First-principles data

| compound | symmetry | theory | remark | cell angle beta (conventional cell) [degrees] |
|---|---|---|---|---|
| BiSbS₂O₆F₂ | #6 | DFT (PBEsol) | doubtful | 90.75 |
| LiC₂S₂ | #12 | hybrid DFT (HSE06) | doubtful: two programs disagree under PBEsol | 101.7 |